We ran r2SCAN on Au6LaY5 [Cmmm, orthorhombic] and found that its avg. Bader charge (La) is 1.47 e, its avg. Bader charge (Y) is 1.73 e and its avg. Bader charge (Au) is -1.69 e.
We ran r2SCAN on Sr2NiSi3 [Pmm2] and found that its avg. Bader charge (Sr) is 1.36 e, its avg. Bader charge (Ni) is -0.81 e and its avg. Bader charge (Si) is -0.64 e.
We ran r2SCAN on Co13Ga3 [Amm2, orthorhombic] and found that its avg. Bader charge (Co) is -0.05 e and its avg. Bader charge (Ga) is 0.20 e.
We ran r2SCAN on BCaLiO3 [Pbca, orthorhombic] and found that its avg. Bader charge (Li) is 0.90 e, its avg. Bader charge (Ca) is 1.62 e, its avg. Bader charge (B) is 2.39 e and its avg. Bader charge (O) is -1.64 e.
When Au2Sn7Sr3 [P2/m, monoclinic] is calculated with r2SCAN, the avg. Bader charge (Sr) is 1.39 e, the avg. Bader charge (Au) is -1.14 e and the avg. Bader charge (Sn) is -0.27 e.
When Cu2PtSe4 [Imma] is calculated with r2SCAN, the avg. Bader charge (Cu) is 0.51 e, the avg. Bader charge (Pt) is 0.21 e and the avg. Bader charge (Se) is -0.31 e.
When Ga2Y3Zn9 [Immm, orthorhombic] is calculated with r2SCAN, the avg. Bader charge (Y) is 1.64 e, the avg. Bader charge (Zn) is -0.45 e and the avg. Bader charge (Ga) is -0.44 e.
When Br8CuKY2 [P-1, triclinic] is calculated with r²SCAN+rVV10, the avg. Bader charge (K) is 0.83 e, the avg. Bader charge (Y) is 2.09 e, the avg. Bader charge (Cu) is 0.53 e and the avg. Bader charge (Br) is -0.69 e.
We ran r²SCAN+rVV10 on Rb3CeY2S6 [C2/m] and found that its avg. Bader charge (Rb) is 0.80 e, its avg. Bader charge (Ce) is 1.88 e, its avg. Bader charge (Y) is 2.04 e and its avg. Bader charge (S) is -1.39 e.
When Li2HgGa2I6 [P-1] is calculated with r²SCAN+rVV10, the avg. Bader charge (Li) is 0.89 e, the avg. Bader charge (Hg) is 0.00 e, the avg. Bader charge (Ga) is 0.83 e and the avg. Bader charge (I) is -0.57 e.
We ran r2SCAN on ordered AgIn0.5Al0.5 [Pmm2, orthorhombic] and found that its avg. Bader charge (Ag) is -0.41 e, its avg. Bader charge (In) is 0.12 e and its avg. Bader charge (Al) is 0.71 e.
We ran r2SCAN on IrPt6Rh [P4/mmm, tetragonal] and found that its avg. Bader charge (Rh) is 0.24 e, its avg. Bader charge (Ir) is 0.16 e and its avg. Bader charge (Pt) is -0.07 e.
When AlGeSr2 [Amm2, orthorhombic] is calculated with r2SCAN, the avg. Bader charge (Sr) is 1.31 e, the avg. Bader charge (Al) is -0.38 e and the avg. Bader charge (Ge) is -2.23 e.
When TiPtIn2 [Cmcm] is calculated with r2SCAN, the avg. Bader charge (Ti) is 1.30 e, the avg. Bader charge (Pt) is -1.58 e and the avg. Bader charge (In) is 0.14 e.
We ran r2SCAN on AuLa2Ru [Amm2, orthorhombic] and found that its avg. Bader charge (La) is 1.25 e, its avg. Bader charge (Ru) is -1.17 e and its avg. Bader charge (Au) is -1.34 e.
When La2MgO6Pd [R-3, rhombohedral] is calculated with r2SCAN, the avg. Bader charge (La) is 2.15 e, the avg. Bader charge (Mg) is 1.76 e, the avg. Bader charge (Pd) is 1.48 e and the avg. Bader charge (O) is -1.26 e.
We ran r2SCAN on WMnCo [Imma] and found that its avg. Bader charge (W) is 0.32 e, its avg. Bader charge (Mn) is 0.19 e and its avg. Bader charge (Co) is -0.51 e.
When Cs4O4Os [I4/m, tetragonal] is calculated with r2SCAN, the avg. Bader charge (Cs) is 0.82 e, the avg. Bader charge (Os) is 1.54 e and the avg. Bader charge (O) is -1.20 e.
When K2CoBr2F2 [C2/m] is calculated with r²SCAN+U, the avg. Bader charge (K) is 0.87 e, the avg. Bader charge (Co) is 1.33 e, the avg. Bader charge (Br) is -0.72 e and the avg. Bader charge (F) is -0.82 e.
When GaGeSc2 [Amm2, orthorhombic] is calculated with r2SCAN, the avg. Bader charge (Sc) is 1.49 e, the avg. Bader charge (Ga) is -1.30 e and the avg. Bader charge (Ge) is -1.68 e.
When F10Tl4Zn3 [I4/mmm, tetragonal] is calculated with r2SCAN, the avg. Bader charge (Tl) is 0.88 e, the avg. Bader charge (Zn) is 1.51 e and the avg. Bader charge (F) is -0.80 e.
When Co2S3 [P-31c, trigonal] is calculated with r2SCAN, the avg. Bader charge (Co) is 0.80 e and the avg. Bader charge (S) is -0.53 e.
When Mg5Pt6Y [P2/m, monoclinic] is calculated with r2SCAN, the avg. Bader charge (Y) is 1.71 e, the avg. Bader charge (Mg) is 1.62 e and the avg. Bader charge (Pt) is -1.63 e.
When As2GeLa4Se [P2/m, monoclinic] is calculated with r²SCAN+rVV10, the avg. Bader charge (La) is 1.62 e, the avg. Bader charge (Ge) is -1.74 e, the avg. Bader charge (As) is -1.69 e and the avg. Bader charge (Se) is -1.38 e.
We ran r2SCAN on MoFeGa [P-62m] and found that its avg. Bader charge (Mo) is 0.29 e, its avg. Bader charge (Fe) is -0.15 e and its avg. Bader charge (Ga) is -0.14 e.
We ran r²SCAN+rVV10 on C16H15FO4 [P-1, triclinic] and found that its avg. Bader charge (C) is 0.29 e, its avg. Bader charge (H) is 0.05 e, its avg. Bader charge (O) is -1.18 e and its avg. Bader charge (F) is -0.69 e.
We ran r2SCAN on HfMgSc6 [P4/mmm, tetragonal] and found that its avg. Bader charge (Sc) is 0.62 e, its avg. Bader charge (Mg) is -0.85 e and its avg. Bader charge (Hf) is -2.90 e.
When AlCsH8N4 [P4/n, tetragonal] is calculated with r²SCAN+rVV10, the avg. Bader charge (Cs) is 0.84 e, the avg. Bader charge (Al) is 2.52 e, the avg. Bader charge (N) is -1.57 e and the avg. Bader charge (H) is 0.36 e.
We ran r2SCAN on Ca3Au7Ge4 [C2/m] and found that its avg. Bader charge (Ca) is 1.45 e, its avg. Bader charge (Au) is -0.67 e and its avg. Bader charge (Ge) is 0.08 e.
We ran r2SCAN on AsPdZr [P-62m, hexagonal] and found that its avg. Bader charge (Zr) is 1.57 e, its avg. Bader charge (Pd) is -0.58 e and its avg. Bader charge (As) is -0.99 e.
We ran r2SCAN on Ba4Sr2Ca5 [Pbam] and found that its avg. Bader charge (Ba) is 0.59 e, its avg. Bader charge (Sr) is 0.29 e and its avg. Bader charge (Ca) is -0.56 e.
When CsMnSbSe3 [Cmc21] is calculated with r²SCAN+rVV10, the avg. Bader charge (Cs) is 0.80 e, the avg. Bader charge (Mn) is 1.06 e, the avg. Bader charge (Sb) is 1.03 e and the avg. Bader charge (Se) is -0.96 e.